## KSnSb (space group P63mc), temperature: 300
r²SCAN results
lattice thermal conductivity along c at 300 K by the Boltzmann equation in r2SCAN: 1.37 W/(m K)

## NaSr2Y2AsS4 (space group C2/m)
r²SCAN results
magnetic moment: 0.00 μB/atom

## Al$_{3}$MgN$_{5}$Zr (space group R3m)
a fit to the RPA's screening (on r²SCAN's bands) results
inverse range of the screening: 1.39 Å⁻¹

## HfNb$_{3}$S$_{8}$ (space group P2/m)
r²SCAN results
ratio of the second-greatest to the greatest of the three principal plasma energies: 0.41
share of sunlight that a flat surface absorbs: 59 %
plasmonic quality −ε1/ε2 at 1064 nm: 0.00
reflectance at 1064 nm: 49 %
contrast of the reflectance between polarisations at 1064 nm: 37 points

## In$_{2}$O$_{6}$SnTa$_{2}$ (space group C2/m)
HSE06 results
theoretical band gap: 0.00 eV

## La$_{4}$O$_{7}$Se$_{3}$ (space group P$\bar{1}$)
r²SCAN results
volume: 18.5 Å³/atom

## Dy$_{2}$O$_{2}$Se (space group P$\bar{3}$m1)
r²SCAN results
electronic permittivity by r2SCAN: 5.12

## Co$_{3}$FeGa$_{4}$ (space group Im$\bar{3}$m)
PBEsol results
formation energy: -0.30 eV/atom